Calculated properties

When the W_Nb defect in tetragonal YNb2Al4 in I4/mmm, tetragonal (on 1 of 8 sublattice sites) is calculated with rev-vdW-DF2, the average DOS within approximately ±0.4 eV of the Fermi level is 0.545 states/eV per atom.